{"formula": "tetragonal Ge1 Nb1 Rh5", "sg": "P4/mmm", "xc": "r2SCAN meta-GGA", "L*": 80, "CIELAB a* (+ red, − green)": -2, "b*": -6, "chroma in the CIE L*a*b* colour space": 6}
{"formula": "ZrAuZn", "sg": "P63/mmc", "xc": "r2SCAN meta-GGA", "L*": 82, "CIELAB a* (+ red, − green)": 1, "b*": 4, "chroma in the CIE L*a*b* colour space": 4}
{"formula": "monoclinic Ca2 Pd6 Te1", "sg": "C2/m", "xc": "r2SCAN meta-GGA", "L*": 75, "CIELAB a* (+ red, − green)": 0.00, "b*": 0.00, "chroma in the CIE L*a*b* colour space": 0.00}
{"formula": "Mn2Co4GaGe", "sg": "R-3m", "xc": "r2SCAN meta-GGA", "L*": 74, "CIELAB a* (+ red, − green)": -2, "b*": -7, "chroma in the CIE L*a*b* colour space": 7}
{"formula": "orthorhombic La4 Rh1 Se3", "sg": "Cmmm", "xc": "r2SCAN+rVV10", "L*": 59, "CIELAB a* (+ red, − green)": 5, "b*": -8, "chroma in the CIE L*a*b* colour space": 9}
{"formula": "cubic Ag1 Ca2 Ge1", "sg": "Fm-3m", "xc": "r2SCAN meta-GGA", "L*": 78, "CIELAB a* (+ red, − green)": 3, "b*": -1, "chroma in the CIE L*a*b* colour space": 3}
{"formula": "Sr5Sn3", "sg": "I4/mcm", "xc": "r2SCAN meta-GGA", "L*": 77, "CIELAB a* (+ red, − green)": -1, "b*": 0.00, "chroma in the CIE L*a*b* colour space": 1}
{"formula": "Cu2InSn2", "sg": "C2/c", "xc": "r2SCAN meta-GGA", "L*": 92, "CIELAB a* (+ red, − green)": -1, "b*": 1, "chroma in the CIE L*a*b* colour space": 1}
{"formula": "tetragonal Fe1 In1 Rh4 Zn2", "sg": "P4/mmm", "xc": "r2SCAN meta-GGA", "L*": 80, "CIELAB a* (+ red, − green)": 0.00, "b*": -1, "chroma in the CIE L*a*b* colour space": 1}
{"formula": "orthorhombic Pd1 Se3 U1", "sg": "Pnma", "xc": "r2SCAN meta-GGA", "L*": 70, "CIELAB a* (+ red, − green)": 0.00, "b*": 4, "chroma in the CIE L*a*b* colour space": 4}
{"formula": "cubic Cr1 Fe4 Ir1", "sg": "F-43m", "xc": "r2SCAN meta-GGA", "L*": 79, "CIELAB a* (+ red, − green)": 4, "b*": -3, "chroma in the CIE L*a*b* colour space": 5}
{"formula": "tetragonal Ge3 Ir1 Sr1", "sg": "I4mm", "xc": "r2SCAN meta-GGA", "L*": 77, "CIELAB a* (+ red, − green)": 6, "b*": 9, "chroma in the CIE L*a*b* colour space": 11}
{"formula": "cubic N1 O1 Sc6 Sn2", "sg": "Fm-3m", "xc": "r2SCAN meta-GGA", "L*": 63, "CIELAB a* (+ red, − green)": 1, "b*": -2, "chroma in the CIE L*a*b* colour space": 3}
{"formula": "orthorhombic C1 Nb3 Zn1", "sg": "Cmcm", "xc": "r2SCAN meta-GGA", "L*": 77, "CIELAB a* (+ red, − green)": 0.00, "b*": 1, "chroma in the CIE L*a*b* colour space": 1}
{"formula": "orthorhombic Al2 In3 Sr3", "sg": "Cmcm", "xc": "r2SCAN meta-GGA", "L*": 80, "CIELAB a* (+ red, − green)": -2, "b*": -2, "chroma in the CIE L*a*b* colour space": 3}
{"formula": "tetragonal Au4 In1 La2 Sn3", "sg": "P-4m2", "xc": "r2SCAN meta-GGA", "L*": 79, "CIELAB a* (+ red, − green)": 3, "b*": 1, "chroma in the CIE L*a*b* colour space": 3}